Computed values

## Cu2SnSb (space group R3m)
DFT-PBEsol results
resistivity times mean free path, ρλ (in the basal plane): 9.559 10⁻¹⁶ Ω m²
resistivity times mean free path, ρλ (along c): 8.335 10⁻¹⁶ Ω m²

## RbK₂H₂F (space group I4/mmm), +1.5% biaxial strain in the (001) plane
LAK results
calculated band gap: 4.19 eV

## RbAg<sub>2</sub>RhF<sub>6</sub> (space group No. 148)
r2SCAN+D3(BJ)-ATM+SOC results
mean electron mass: 0.58 m_e

## In<sub>5</sub>AlN<sub>6</sub> (space group No. 156)
DFT-r2SCAN results
calculated smallest direct gap: 0.370 eV

## Pt2Si2SO5 (space group Cm)
DFT-HSE06 results
calculated band gap: 2.24 eV

## SrAlPd2Ga (space group I-4m2), on the lattice of SrMgPd2Ga
DFT-HSE06 results
calculated band gap: 0.00 eV

## Zr4GeSi (space group I422), -4.5% biaxial strain in the (100) plane
DFT-r2SCAN results
lowest optical phonon at the zone centre (negative if imaginary): 133.1 cm⁻¹

## La4Sc4SeS (space group C2/m)
SevenNet-l3i5 (machine-learned potential) results
remark: without LO-TO splitting
top optical phonon: 305 cm-1

## Al<sub>5</sub>N<sub>4</sub>P (space group No. 119)
DFT (LDA) results
density of states within about 0.2 eV of the Fermi level: 0.087 states/eV per atom

## Ba<sub>2</sub>Au<sub>4</sub>ZnGaIn<sub>2</sub> (space group No. 21), (001)-plane biaxial strain: +2%, cell clamped out of plane
DFT-r2SCAN results
lowest optical phonon at the zone centre (negative if imaginary): 24.35 cm⁻¹

## NaAg<sub>2</sub>PoF (space group No. 123)
DFT-r2SCAN results
volume: 20.6 Å³/atom

## Ba<sub>2</sub>Co<sub>2</sub>Zn (space group No. 166)
DFT-r2SCAN results
remark: without LO-TO splitting
top optical phonon: 257 cm-1

## ordered PtZr<sub>0.5</sub>Ti<sub>0.5</sub>S<sub>2</sub>Se<sub>2</sub> (space group No. 12)
rVV10 results
volume: 21.7 Å³/atom

## NiAu (space group No. 129), under an applied pressure of 6 GPa
DFT-PBEsol results
remark: without LO-TO splitting
top optical phonon: 254 cm-1

## hexagonal WN (space group No. 187), [0001]–[1-100] shear strain: +2.25%
DFT-PBEsol results
density of states within about 0.2 eV of the Fermi level: 0.497 states/eV per atom
mean Fermi velocity: 7.217 10⁵ m/s
energy relative to the unstrained cell: 1.957 meV/atom
shear stress: 2.825 GPa

## Ba<sub>3</sub>PtO<sub>4</sub> (space group No. 139)
MVS results
remark: doubtful
mean electron mass: 0.53 m_e